At the DFT-LDA level, YNb2Al4 (I4/mmm) shows a density of states within about 0.2 eV of the Fermi level of 0.575 states/eV per atom. At the HSE06+D3(BJ) level, 1T-tantalum disulphide shows a lowest optical phonon at the zone centre (negative if imaginary) of 241.3 cm⁻¹.